First-principles data

| crystal | case | theory | remark | kinetic energy of the projectile (at 90.7 fs) [eV] | kinetic energy of the projectile (at 94.8 fs) [eV] | kinetic energy of the projectile (at 133.6 fs) [eV] | kinetic energy of the projectile (at 173.5 fs) [eV] | kinetic energy of the projectile (at 232.6 fs) [eV] | kinetic energy of the projectile (at 272.2 fs) [eV] |
|---|---|---|---|---|---|---|---|---|---|
| bare Pt(111) | one impact of a neutral 14.3 eV Xe atom, incident at 45° from the normal, on a line that passes 1.08 Å from Pt at the top and 1.87 Å from Pt at the top, slab at 0 K, depths below the host's highest atom, negative above it | r2SCAN molecular dynamics | one trajectory, not a mean | 6.95 | 5.96 | 6.95 | 7.41 | 7.35 | 7.30 |